compound & system & functional & closest O(ads)–Rh(surf) contact [Å] & largest C-H bond length inside the adsorbate [Å] & r(C–O) within the adsorbate [Å] & r(O–H) within the adsorbate [Å] \\
\hline
CH$_{3}$OH(ads) on CO-precovered Rh(111) with a CO areal density of 9.9 × 10^14 cm⁻² & surface cell area 1.01 nm² & rev-vdW-DF2 & 2.22 & 1.10 & 1.45 & 0.98 \\